First-principles data

MnCoNi6 (C2/m), +1% biaxial strain in the (001) plane, other dimensions held | MEAM (force field) | strain energy: 2.900 meV per atom | mean biaxial stress (tension positive): 4.062 GPa
Co₅PdNi (Cm), +2% biaxial strain in the (001) plane, other dimensions held | EAM (force field) | strain energy: 10.54 meV per atom | mean biaxial stress (tension positive): 6.858 GPa
SiGe (Pmna), -1% biaxial strain in the (001) plane | Tersoff (force field) | strain energy: 2.011 meV per atom | mean biaxial stress (tension positive): -1.529 GPa
CuAu-ordered InGaSb₂, -1.6% uniaxial strain along [100] | PBEsol | strain energy: 1.624 meV per atom | uniaxial tensile stress (negative in compression): -1.057 GPa